Computed values

* Ta4N3 (I4/mmm), Ir on N's site, vacancy-ordered rock-salt structure, the lowest of the inequivalent sites: RPBE on r2SCAN geometries (remark: not checked against measurements) solution energy (against bulk Ir and N2) 6.28 eV
* amorphous La2Si2O7, one H2O molecule, at one cell's lowest site, centred 2 Å from the nearest atom of the undisturbed glass, closest contact H to O 1.51 Å: r2SCAN+rVV10 (remark: not checked against measurements; a learned potential made the glass; bonds of the glass change; for the intact gas, which may also react with the glass) solution energy (from the free gas, negative if bound) -1.07 eV, zero-point correction to the solution energy 0.11 eV
* cubic ZrC (#225), Os(Zr), chemical potentials bounded by the elemental phases or spontaneous vacancy formation, competing compounds not considered: r2SCAN (remark: not checked against measurements) solution energy (Zr-rich, Os from bulk Os) 3.55 eV, solution energy (C-rich, Os from bulk Os) 2.40 eV
* Mo3Si (Pm-3n), Be on Si's site, rich limits set by the pure elements or spontaneous vacancies, ignoring other compounds: optB86b-vdW on r2SCAN geometries (remark: not checked against measurements) solution energy (Mo-rich, Be from bulk Be) -0.34 eV, solution energy (Si-rich, Be from bulk Be) 0.88 eV
* trigonal V2N (#162), Na(V): RPBE on r2SCAN geometries (remark: not checked against measurements) solution energy (against bulk Na and bulk V) 3.44 eV
* tetragonal MoSi2 (#139), vanadium-for-Si substitution: r2SCAN (remark: not checked against measurements; may not be converged with the cell's size) solution energy (against bulk V and bulk Si) 1.84 eV
* W atom inserted into amorphous W36Si14N50, largest interstitial voids as initial sites, relaxed, arithmetic mean over sites: r2SCAN (remark: not checked against measurements; a learned potential made the glass; an estimate, as the glass settled further at some sites) solution energy (against bulk W) 0.55 eV
* RuSi (Pm-3m), Zn on Ru's site, rich limits set by the pure elements or spontaneous vacancies, ignoring other compounds: PBEsol on r2SCAN geometries (remark: not checked against measurements) solution energy (Ru-rich, Zn from bulk Zn) 2.71 eV, solution energy (Si-rich, Zn from bulk Zn) 1.79 eV
* hexagonal MoP (#187), Ge(Mo), chemical potentials bounded by the elemental phases or spontaneous vacancy formation, competing compounds not considered: RPBE on r2SCAN geometries (remark: not checked against measurements) solution energy (Mo-rich, Ge from bulk Ge) 3.84 eV, solution energy (P-rich, Ge from bulk Ge) 2.59 eV
* TiSi2 (Fddd), K on Ti's site, rich limits set by the pure elements or spontaneous vacancies, ignoring other compounds: r2SCAN (remark: not checked against measurements) solution energy (Ti-rich, K from bulk K) 7.55 eV, solution energy (Si-rich, K from bulk K) 5.96 eV
* an extra La atom in amorphous SiO2 of ordinary density, built by bond switching, charge +2, Fermi level at mid-gap, mean over cells' lowest sites: PBEsol on r2SCAN geometries (remark: not checked against measurements; the glass is a bond-switching model) solution energy (against bulk La) -0.31 eV, solution energy (against a free La atom) -5.05 eV
* Ta2N (P-31m), Y on Ta's site, rich limits set by the pure elements or spontaneous vacancies, ignoring other compounds: r2SCAN (remark: not checked against measurements) solution energy (Ta-rich, Y from bulk Y) 0.51 eV, solution energy (N-rich, Y from bulk Y) -1.03 eV
* cubic Ni3Si (#221), Ga(Si), chemical potentials bounded by the elemental phases or spontaneous vacancy formation, competing compounds not considered: optB86b-vdW on r2SCAN geometries (remark: not checked against measurements) solution energy (Ni-rich, Ga from bulk Ga) -1.23 eV, solution energy (Si-rich, Ga from bulk Ga) 0.58 eV
* cubic CoSi2 (#225), Y(Co), chemical potentials bounded by the elemental phases or spontaneous vacancy formation, competing compounds not considered: PBEsol on r2SCAN geometries (remark: not checked against measurements) solution energy (Co-rich, Y from bulk Y) 4.06 eV, solution energy (Si-rich, Y from bulk Y) 2.32 eV
* Ga atom inserted into amorphous Ta75Si25, largest interstitial voids as initial sites, relaxed, arithmetic mean over sites: PBEsol on r2SCAN geometries (remark: not checked against measurements; a learned potential made the glass) solution energy (against bulk Ga) 0.80 eV
* tetragonal IrO2 (#136), Sn(i): RPBE on r2SCAN geometries (remark: not checked against measurements; it pushes an atom of Ir off its site) solution energy (against bulk Sn) 4.34 eV
* cubic AuAl2 (#225), Hf(Au), chemical potentials bounded by the elemental phases or spontaneous vacancy formation, competing compounds not considered: PBEsol on r2SCAN geometries (remark: not checked against measurements) solution energy (Au-rich, Hf from bulk Hf) 3.81 eV, solution energy (Al-rich, Hf from bulk Hf) 2.45 eV
* tetragonal RuO2 (#136), F(i), ground-state site, F source: HF, by-product: H2: RPBE on rescaled r2SCAN geometries (remark: not checked against measurements; run without spin, though r2SCAN would give the crystal moments) solution energy (without zero-point energy) 4.94 eV, solution energy (with zero-point energy from r2SCAN) 4.90 eV
* hexagonal NbSi2 (#180), Fe(Si), chemical potentials bounded by the elemental phases or spontaneous vacancy formation, competing compounds not considered: r2SCAN (remark: not checked against measurements) solution energy (Nb-rich, Fe from bulk Fe) 0.68 eV, solution energy (Si-rich, Fe from bulk Fe) 1.48 eV
* W atom inserted into amorphous GeSe, defect charge +2, EF at mid-gap, mean over cells (lowest-energy site in each): PBEsol on r2SCAN geometries (remark: not checked against measurements; a learned potential made the glass; charge or spin leaves the guest in some cells; an electronic state is unsure) solution energy (against bulk W) 1.31 eV, solution energy (against a free W atom) -7.84 eV
* cubic Mo3Al (#223), bound He–vacancy pair, with the vacancy on the Al site,, 12-fold Mo-coordinated He, E_f(V_Al) included, relative to He(g) and removed Al in its elemental phase: RPBE on rescaled r2SCAN geometries (remark: not checked against measurements) solution energy (without zero-point energy) 5.95 eV, solution energy (with zero-point energy from r2SCAN) 6.01 eV
* cubic HfN (#225), Ge(N): RPBE on r2SCAN geometries (remark: not checked against measurements) solution energy (against bulk Ge and N2) 5.54 eV
* ZrB2 (P6/mmm), C trapped at a vacancy of Zr, C next to 3 B, host B displaced off the lattice sites, including the vacancy's formation, C taken from CH4 with release of H2, removed Zr referred to the pure element: r2SCAN+rVV10 on rescaled r2SCAN geometries (remark: not checked against measurements) solution energy (without zero-point energy) 9.96 eV, solution energy (with zero-point energy from r2SCAN) 9.40 eV
* Ti2CN (I41/amd), Ge on Ti's site, an ordered alloy: RPBE on r2SCAN geometries (remark: not checked against measurements) solution energy (against bulk Ge and bulk Ti) 5.48 eV